First-principles data

DFT (r2SCAN) predicts that InGaZnO4 (R3m) with W on 6.25% of the Ga sites (7.7×10²⁰ cm⁻³) (crystal with Ga and Zn in separate layers, periodic array of neutral dopants, at the undoped r2SCAN lattice, site symmetry 3m, no spin-orbit coupling) (remark: the same calculation in HSE06 missed its lab check; another form is close in energy, and other methods may prefer it) has a rise of the absorption edge (undoped host with as many electrons in rigid bands) of 1.005 eV, an optical effective mass (undoped host with as many electrons in rigid bands) of 0.391 m_e and a unscreened plasma energy (undoped host with as many electrons in rigid bands) of 1.64 eV. DFT (r2SCAN) gives rutile GeO2:Cl (P42/mnm) with Cl_O on 1.04% of O sites, 7.5×10²⁰ cm⁻³ (periodic array of neutral dopants, at the undoped r2SCAN lattice, no spin-orbit coupling) (remark: the same calculation in HSE06 missed its lab check) a rise of the absorption edge (undoped host with as many electrons in rigid bands) of 1.048 eV, an optical effective mass (undoped host with as many electrons in rigid bands) of 0.412 m_e and a unscreened plasma energy (undoped host with as many electrons in rigid bands) of 1.58 eV. LAK on r²SCAN geometries predicts that InGaZnO4 (R3m) containing 1.4×10²¹ cm⁻³ of Re_Zn defects (11.1% of Zn sites) (crystal with Ga and Zn in separate layers, periodic array of neutral dopants, at the undoped r2SCAN lattice, site symmetry 1, no spin-orbit coupling) (remark: the same calculation in HSE06 missed its lab check; another form is close in energy, and other methods may prefer it) has a rise of the absorption edge (undoped host with as many electrons in rigid bands) of 1.323 eV, an optical effective mass (undoped host with as many electrons in rigid bands) of 0.466 m_e and a unscreened plasma energy (undoped host with as many electrons in rigid bands) of 2.01 eV. HSE06 on r²SCAN geometries predicts that CdTe (F-43m) with Sb on 6.25% of the Te sites (9.0×10²⁰ cm⁻³) (periodic array of neutral dopants, at the undoped r2SCAN+rVV10 lattice, no spin-orbit coupling) (remark: this method missed its lab check) has a rise of the absorption edge of 0.205 eV. TASK on r²SCAN geometries predicts that rutile GeO2:Cl (P42/mnm) with Cl_O on 3.12% of O sites, 2.2×10²¹ cm⁻³ (periodic array of neutral dopants, at the undoped r2SCAN lattice, no spin-orbit coupling) (remark: the same calculation in HSE06 missed its lab check) has a rise of the absorption edge (undoped host with as many electrons in rigid bands) of 1.802 eV, an optical effective mass (undoped host with as many electrons in rigid bands) of 0.562 m_e and a unscreened plasma energy (undoped host with as many electrons in rigid bands) of 2.34 eV. LAK on r²SCAN geometries predicts that InGaZnO4 (R3m) with Ge on 4% of the Ga sites (4.9×10²⁰ cm⁻³) (crystal with Ga and Zn in separate layers, periodic array of neutral dopants, at the undoped r2SCAN lattice, no spin-orbit coupling) (remark: the same calculation in HSE06 missed its lab check) has a rise of the absorption edge (undoped host with as many electrons in rigid bands) of 0.766 eV, an optical effective mass (undoped host with as many electrons in rigid bands) of 0.359 m_e and a unscreened plasma energy (undoped host with as many electrons in rigid bands) of 1.37 eV. TASK on r²SCAN geometries predicts that InGaZnO4:H (R3m) at a doping concentration of 4.9×10²⁰ cm⁻³ (1% of O replaced) (crystal with Ga and Zn in separate layers, periodic array of neutral dopants, site beside 1 Ga and 3 Zn, at the undoped r2SCAN lattice, no spin-orbit coupling) (remark: the same calculation in HSE06 missed its lab check) has a rise of the absorption edge (undoped host with as many electrons in rigid bands) of 0.721 eV, an optical effective mass (undoped host with as many electrons in rigid bands) of 0.369 m_e and a unscreened plasma energy (undoped host with as many electrons in rigid bands) of 1.35 eV. HSE06 on r²SCAN geometries gives InP (F-43m) with Hg replacing 3.12% of the In atoms (6.1×10²⁰ cm⁻³) (periodic array of neutral dopants, at the undoped r2SCAN+rVV10 lattice, no spin-orbit coupling) (remark: this method missed its lab check) a rise of the absorption edge of 0.230 eV, an optical effective mass of the holes of 0.495 m_e and a unscreened plasma energy of 1.31 eV.